[DD-PBE0 on HSE06 geometries] hexagonal GaN, fluorine atom occupying a nitrogen lattice site paired with a boron atom occupying a gallium lattice site (F_N–B_Ga), charge +1, spin 1/2, about C1 symmetry, nucleus: Ga with 4 N at 1.93 to 1.96 Å, 3.15 Å from the atom with the most spin (remark: this charge is never the stable one): nuclear quadrupole coupling constant (NQCC) of gallium-69 = 3.15 MHz, Voronoi spin population of the atom = 0.011 electrons